Computed values

- CH₃CH₂CHCH₂ on Ru(10-15): rev-vdW-DF2 shortest bond from adsorbate C to surface Ru 2.13 Å, shortest bond from adsorbate H to surface Ru 2.00 Å, longest C-C bond length within the adsorbate 1.53 Å